orthorhombic HfO₂(100) in #29, thickness t = 5.3 Å by LDA => conduction band minimum below the vacuum level 3.75 eV; vs observed: HfO2 (phase not stated): electron affinity 2.5 eV
tetragonal Ga₄AlPAs₄(100) in #119, thickness t = 4.0 Å by PBE+D3 => conduction band minimum below the vacuum level 3.56 eV
trigonal Ga₂AlP₃(11-20) in #156, thickness t = 3.9 Å by PBE => conduction band minimum below the vacuum level 3.73 eV
trigonal InGaBAs₃(11-20) in #156, thickness t = 5.8 Å by PBEsol => conduction band minimum below the vacuum level 4.27 eV